La3Cr2N6 (space group I4/mmm), (101) surface, 7.5 Å film
functional: DFT (r2SCAN)
remark: doubtful
magnetic moment per atom: 0.27 μB/atom

(100) tetragonal Mn3 P1 surface (space group #82), 8.8 Å thin film
functional: DFT (r2SCAN)
magnetic moment per atom: 2.56 μB/atom

monoclinic Cr2 F8 Mn1 Zn1 (space group #12)
functional: DFT (PBEsol)
remark: not the ground state
magnetic moment per atom: 1.08 μB/atom

CrPd8 (space group I4/mmm), (110) surface, 11.6 Å film
functional: DFT (PBEsol)
remark: not the ground state
magnetic moment per atom: 0.26 μB/atom

tetragonal Co1 Fe3 Ni1 (space group #99)
functional: DFT (PBEsol)
magnetic moment per atom: 1.75 μB/atom

orthorhombic La2 Mn4 Sn4 Y1 (space group #71)
functional: hybrid DFT (HSE06)
remark: not the ground state
magnetic moment per atom: 1.56 μB/atom

(0001) rhombohedral Co3 Fe4 surface (space group #166), 11.3 Å thin film
functional: DFT (r2SCAN)
magnetic moment per atom: 2.43 μB/atom

tetragonal As2 Cu1 Dy1 (space group #129)
functional: BEEF-vdW
magnetic moment per atom: 1.18 μB/atom

CaMn2Sb2 (space group P-3m1)
functional: DFT (LDA)
remark: not the ground state
magnetic moment per atom: 1.18 μB/atom

monoclinic Al5 Gd1 Ni2 (space group #12)
functional: DFT (r2SCAN)
magnetic moment per atom: 0.89 μB/atom

triiron aluminide, (10-10) slab, thickness ≈ 9 Å, indexed as {10-10} in the underlying hexagonal cell, Ni substituted for the outermost Fe
functional: DFT (r2SCAN)
magnetic moment per atom: 1.65 μB/atom

(100) tetragonal Co1 Ni1 Pd1 Pt1 surface (space group #119), 7.5 Å thin film
functional: DFT (PBEsol)
magnetic moment per atom: 0.89 μB/atom

tetragonal Ca1 Fe1 Ge2 Mn1 (space group #119)
functional: r2SCAN+SOC
magnetic moment per atom: 0.81 μB/atom

(11-20) hexagonal Cd1 Eu1 Pb1 surface (space group #186), 7.5 Å thin film
functional: HSEsol
magnetic moment per atom: 2.35 μB/atom

monoclinic Co2 Cu5 (space group #12)
functional: hybrid DFT (HSE06)
magnetic moment per atom: 0.55 μB/atom

WTi2VO8 (space group Cmmm), (100) surface, 9.8 Å film
functional: DFT (r2SCAN)
remark: not the ground state
magnetic moment per atom: 0.25 μB/atom